With r²SCAN+rVV10, we obtain for a (100)-oriented surface of defect chalcopyrite zinc indium telluride (Te-terminated, with Te and ZnIn₂ beneath) a surface energy γ of 0.5 J/m2. With r²SCAN with HSE06 band edges, we obtain for an Auᵢ center in AuInS (P2₁/c) (at the defect's most favorable μ limit) (remark: further charges may be stable) a defect formation enthalpy with the Fermi energy at midgap of 1.05 eV. Calculations on a F_O center in Ba₃Te₂O₉ (P6₃/mmc) (Wyck. 12k, x/a = 0.16, y/b = 0.33, z/c = 0.09) with r²SCAN with HSE06 band edges yield a charge-state transition level (+/-) referenced to the VBM of 2.81 eV and a charge-state transition level (+/-) under the CBM of 1.68 eV. With r²SCAN, we obtain for a (011̄5)-oriented surface of Th₃N₄ (thorium(IV) nitride) (R3̄m) (N-terminated, with ThN beneath) a shift of the outer N atoms toward the vacuum, relative to the slab midplane of -0.06 angstrom. With r²SCAN, we obtain for a (001)-oriented surface of monoclinic Pt₃Si (terminated by 2 Pt, with Pt beneath and, on the other side, Pt-terminated, with Si beneath) an averaged surface energy E_surf of 1.90 J/m2 and a mean tensile surface stress τ (in-plane average) of 2.5 N/m. Calculations on La diffusing interstitially in zinc-blende ZnTe (charge state +3) with HSE06 (remark: The r2SCAN search in the smaller supercell gave a path whose top lies 0.3 eV above this path's highest saddle in that same cell) yield a 3D migration barrier of 0.64 eV. With HSE06, we obtain for a (110)-oriented surface of chalcopyrite cadmium silicon arsenide (As-terminated, with CdSi beneath, from the bulk band edges) an ionisation energy of 5.3 eV. With r²SCAN+rVV10 with HSE06 band edges, we obtain for a Sb_Sn center in ZrSnF₆ (P2/c) (at the defect's most favorable μ limit) (remark: further charges may be stable) a formation energy (charge +1, Fermi level at VBM) of -1.87 eV. With r²SCAN, we obtain for a (0001)-oriented surface of FeRh₄Si₂ (R3̄m) (Rh-terminated, with Si beneath) a work function φ of 4.3 eV. With HSE06, we obtain for Y on Ti's site next to Y on Ti's site in anatase TiO2 (I41/amd) a net magnetic moment of the defect with charge 0 of 0 Bohr magnetons, a net magnetic moment of the defect with charge -1 of 1 Bohr magnetons and a net magnetic moment of the defect with charge -2 of 0 Bohr magnetons. With r²SCAN+U, we obtain for a (331)-oriented surface of InWO₄ (Cmmm) (O-terminated, with InWO₂ beneath) a shift of the outer O atoms toward the vacuum, relative to the slab midplane of 0.29 angstrom. With r²SCAN+rVV10 with HSE06 band edges, we obtain for an As_S center in P₂S₇ (P2₁/c) (atomic position 4e: 0.4, 0.74, 0.66) a charge-state transition level (+/0) referenced to the VBM of 0.76 eV, a charge-state transition level (+/0) under the CBM of 2.20 eV, a charge-state transition level (0/-) referenced to the VBM of 1.91 eV and a charge-state transition level (0/-) under the CBM of 1.06 eV.